RbClF (I4/mmm, tetragonal) by GGA-PBEsol -> bulk modulus B0 22 GPa
Sc5Co4Pb (P4/mmm) by DFT-LDA -> bulk modulus B0 106 GPa
IrAl8 (I4/mmm, tetragonal) by PET-OMat-S (machine-learned potential) (remark: doubtful: the cell is unstable against strain in DFT) -> bulk modulus B0 111 GPa
RhGa2 (Fm-3m, cubic), at the lattice parameters of RhSn2 by PET-OMat-S (machine-learned potential) -> bulk modulus B0 20 GPa
LaCuO2 (P63/mmc) by SevenNet-0 (machine-learned potential) -> bulk modulus B0 97 GPa; vs experiment: LaCuO2 (delafossite, R-3m): bulk modulus = 154 GPa (powder, 298 K, 3rd-order Birch-Murnaghan fit, high-pressure XRD)
Cs6O2ClBr (Cmmm) by MACE-MPA-0 (machine-learned potential) -> bulk modulus B0 17 GPa
Pt2Ag3 (I4/mmm, tetragonal) by GGA-PBEsol -> bulk modulus B0 175 GPa
Sc2RuIr (Fm-3m, cubic) by GGA-PBEsol -> bulk modulus B0 173 GPa
In2MnHf2S6 (C2/m) by MACE-MPA-0 (machine-learned potential) -> bulk modulus B0 30 GPa
HgCdSeTe (P3m1, trigonal) by Stillinger-Weber (force field) -> bulk modulus B0 47 GPa
CaSe (P63/mmc, hexagonal) by PET-OMat-S (machine-learned potential) -> bulk modulus B0 46 GPa; vs experiment: CaSe (rock-salt, Fm-3m): bulk modulus = 49 GPa
ZrV2S (Cmcm, orthorhombic) by PET-OMat-S (machine-learned potential) -> bulk modulus B0 153 GPa
SrMg2Au2Al2 (R-3m, rhombohedral) by GGA-PBEsol -> bulk modulus B0 58 GPa
YSe (Fm-3m, cubic), at the lattice parameters of YS by GGA-PBEsol -> bulk modulus B0 146 GPa; vs experiment: unstrained YSe (Fm-3m): bulk modulus = 82 GPa
Ti3Bi2Sb (Cmcm, orthorhombic) by MACE-MPA-0 (machine-learned potential) -> bulk modulus B0 80 GPa
Mg3Sn2Se2Te3 (C2/m) by MACE-MPA-0 (machine-learned potential) -> bulk modulus B0 39 GPa